We ran GW (G₀W₀@LDA) on rhombohedral BaTiO3 (at 15 GPa) and found that its calculated band gap is 3.33 eV. When BaTiO3 (P4mm) at ambient pressure is measured, the band gap is 3.15 eV. When TiAl2 [Cmmm] (-1.2% uniaxial strain along [100]) is calculated with WC, the D(E) averaged from about 0.2 eV below to about 0.2 eV above E_F is 0.436 states/eV per atom.